Computed values

LaScNiS3 [No. 11] was studied in DFT-PBEsol, where its ΔHf equals -1.79 eV per atom.
The neutral V_Mo defect (site 4 of 4) in Nb2Mo3 [No. 123] (Mo-rich case, periodic cell with 40 atoms) was studied in PET-MAD-S 1.6 (machine-learned potential), where its defect formation enthalpy ΔHf equals 2.04 eV.
A neutral Ba vacancy in BaPtIrGe2 [I-4m2] (25-atom cell) was studied in DFT-PBEsol, where its electronic DOS in a window of about ±0.4 eV centered on the Fermi energy equals 0.357 states/eV per atom.
The neutral V_Mg defect in Mg2CuAs2O8 [No. 2] (26-atom supercell, referenced to the pure elements) was studied in DFT-r2SCAN (remark: doubtful), where its defect formation enthalpy ΔHf equals 8.97 eV.
Within DFT-r2SCAN, a neutral Al vacancy (site 3 of 3) in WRu6Al5 [Cmmm] (36-atom cell) is found to have an electronic DOS in a window of about ±0.4 eV centered on the Fermi energy of 0.630 states/eV per atom.
A neutral Ni-on-Pd antisite in VPdNi6 [P4/mmm] (32-atom cell) was studied in DFT (LDA), where its electronic DOS in a window of about ±0.4 eV centered on the Fermi energy equals 1.463 states/eV per atom, its total spin magnetic moment of the cell equals 0.007 μB and its max. atomic spin moment ms equals 0.001 μB.
Within DFT-HSE06, the Si_Al defect in In2AlAs3 [No. 4] (on 1 of 4 sublattice sites) is found to have a calculated largest eigenvalue gap in the neighborhood of the Fermi level of 0.725 eV and a calculated ε(lowest unoccupied) − ε(highest occupied) of 0.000 eV.
Within DFT-r2SCAN, Al substituting for Ni (site 5 of 6) in Co5Pt3Ni6 [P3m1] (16.7% Al) is found to have an electronic DOS in a window of about ±0.4 eV centered on the Fermi energy of 0.937 states/eV per atom, a spin polarisation near the Fermi level of -65.49 %, a total spin magnetic moment of the cell of 13.38 μB and a max. atomic spin moment ms of 2.079 μB.
Within DFT-r2SCAN, the (001) surface of Pd8CuSi2 [Immm] (5.7 Å film) is found to have a calculated bandgap energy of 0.00 eV.
Within DFT (LDA), the Mg_Sn defect (site 1 of 2) in tin(IV) sulfide [No. 166] (on 1 of 12 sublattice sites) (remark: doubtful: it relaxed to a cell whose proportions differ from the given one's by over 8%) is found to have a substitution energy of 0.60 eV.
the (11-20) K2MgCoH6 surface [No. 164] (film 5.7 angstroms in thickness) was studied in DFT-PBEsol, where its electron work function equals 2.46 eV.
The neutral Cd_i defect in ordered Cd0.125Hg0.125Zn0.75Se [No. 111] (supercell of 32 atoms) was studied in PBEsol0, where its calculated ε(lowest unoccupied) − ε(highest occupied) equals 0.823 eV.
Within DFT-r2SCAN, the (11-20) surface of YLuO3 [R3c] (8.5 Å film) is found to have a surface formation energy of 1.43 J m-2.
Within DFT-HSE06, the Al_Zn defect (site 1 of 2) in MgCdZn4O6 [No. 143] (on 1 of 12 sublattice sites) (remark: doubtful: it includes the strain energy of another functional's geometry) is found to have a substitution energy of -2.76 eV.
Within DFT-PBEsol, KBaHgSb [No. 216] is found to have a calculated bandgap energy of 0.78 eV.
Within DFT (LDA), the In_Ga defect in La2Cu2Ga [No. 127] (on 1 of 6 sublattice sites) is found to have an electronic DOS in a window of about ±0.4 eV centered on the Fermi energy of 0.765 states/eV per atom.
Within DFT-PBEsol, the neutral V_Sb defect (site 2 of 4) in In5GaAs2Sb4 [No. 1] (36-atom supercell, referenced to the pure elements) (remark: doubtful) is found to have a defect formation enthalpy ΔHf of 1.96 eV.
TiPo [No. 194] was studied in DFT-PBEsol, where its lattice parameter along the a axis equals 3.723 Å and its lattice parameter c equals 7.513 Å. In the lab, TiPo (P63/mmc) shows a = 3.992, c = 6.569 Å (NiAs type, 298 K).
Within M06-SX, Sr8BiSb3O2 [No. 38] (remark: doubtful: a reported test of magnetic order or of stability may not show what is said of it) is found to have a calculated bandgap energy of 1.58 eV.
ordered Zn0.6Cd0.4S0.8Se0.2 [No. 1] was studied in BEEF-vdW (remark: doubtful: it includes the strain energy of another functional's geometry), where its ΔHf equals -0.76 eV per atom.
the (110) Ta3Ru4Al surface [No. 123] (film 8.6 angstroms in thickness) was studied in MACE-MPA-0 (machine-learned potential), where its surface formation energy equals 2.06 J m-2.
Within DFT-r2SCAN, the (001) orthorhombic yttrium orthoferrite surface (film 7.7 angstroms in thickness) (remark: doubtful) is found to have a VBM depth below vacuum of 4.51 eV.
Within rev-vdW-DF2, Ca2Ni3GaSi4 [No. 21] is found to have an electronic DOS in a window of about ±0.4 eV centered on the Fermi energy of 0.403 states/eV per atom.
A neutral Bi vacancy in YCd2BiO6 [R3] (40-atom cell, from the pure elements) was studied in PET-OMat-S+D3(BJ) (machine-learned potential), where its defect formation enthalpy ΔHf equals 11.01 eV.
Ti2TaMo3 [No. 156] was studied in SevenNet-l3i5 (machine-learned potential), where its volume per atom equals 16.4 Å³ per atom.
Within PET-OMAD-S (machine-learned potential), the (010) surface of PbSnS2 [Pmmn] (5.8 Å film) is found to have a surface formation energy of 0.13 J m-2.
Within DFT-PBEsol, a neutral Cd-on-Zn antisite (site 4 of 5) in CdZn5S2Se4 [P3m1] (36-atom cell, from the pure elements) is found to have a defect formation enthalpy ΔHf of 0.35 eV.
Within DFT (LDA), the Sn_As defect in ordered Ga0.875Al0.125P0.75As0.25 [No. 35] (on 1 of 4 sublattice sites) is found to have a calculated largest eigenvalue gap in the neighborhood of the Fermi level of 0.444 eV and a calculated ε(lowest unoccupied) − ε(highest occupied) of 0.000 eV.
Within HISS+SOC, the (100) Nb3Ni5Sb5 surface [No. 5] (film 4.6 angstroms in thickness) (remark: doubtful: it includes the strain energy of another functional's geometry) is found to have a surface formation energy of 1.64 J m-2.
the (11-20) Ti3AgS6 surface [No. 148] (film 5.8 angstroms in thickness) was studied in DFT-r2SCAN, where its surface formation energy equals 0.57 J m-2.
Within DFT-PBEsol, SrCaZnS3 [Cmcm] is found to have a median energy of optical excitations of 5.867 eV.
The P_Al defect in corundum (aluminum oxide) (on 1 of 16 sublattice sites) was studied in DFT-PBEsol, where its substitution energy equals 6.88 eV.